{"compound": "CdS4Zn3", "space_group": "P-43m", "method": "PBEsol, with HSE06's band energies", "acoustic scattering fraction of the p-type resistivity ρac/ρ (nearest 5%) [%]": 10, "hole transport lifetime τtr [fs]": 21, "full-matrix-element hole mobility along the axis where it is largest [cm²/Vs]": 37, "absolute value of the Seebeck coefficient S at p = 10¹⁸ cm⁻³ (p-type, same model) [uV/K]": 530, "hole density-of-states effective mass (HSE06 bands) [m_0]": 1.63, "weighted hole mobility μ(m*_DOS/me)^(3/2) [cm²/Vs]": 76}
{"compound": "kyawthuite (BiO4Sb)", "method": "Boltzmann equation in r2SCAN", "ratio of coherence conductivity κc to total lattice thermal conductivity κL at 300 K (BTE with the r2SCAN functional) [%]": 3.39, "ratio of κL in the most conductive direction to that in the least conductive at 300 K (Boltzmann transport, r²SCAN)": 1.74, "κ_lat along the lowest-conductivity axis (T = 300 K, BTE, r²SCAN) [W/mK]": 6.19, "r2SCAN Boltzmann-equation mean phonon linewidth relative to frequency at 300 K [%]": 1.43, "r²SCAN-calculated mean κph at 300 K [W/mK]": 8.02}
{"compound": "AlN2Zr4", "space_group": "Cmcm", "method": "phonons alone in PBEsol, at 300 K", "electron mean free path at 300 K [nm]": 6.2}
{"compound": "CuZn7", "space_group": "Fm-3m", "method": "r2SCAN, from the optical spectrum", "intraband plasma frequency [eV]": 9.63}
{"compound": "MgRu2Sc3", "space_group": "P4/mmm", "method": "r²SCAN", "net magnetic moment μ [μB per atom]": 0.0}
{"compound": "InTe2Y", "space_group": "R-3m", "method": "r2SCAN+rVV10", "mass density [g/cm3]": 5.73, "decomposition energy ΔEd (compound minus competing phases) [meV per atom]": 19, "cohesive energy Ec [eV/atom]": 4.14, "D(EF) [per eV per atom]": 0.02}
{"compound": "CuMg2InSe4", "space_group": "I-4", "method": "r²SCAN", "net magnetic moment μ [μB per atom]": 0.0}
{"compound": "Cd2O7Rb2Si2", "space_group": "C2/c", "method": "r2SCAN+rVV10", "net magnetic moment μ [μB per atom]": 0.0}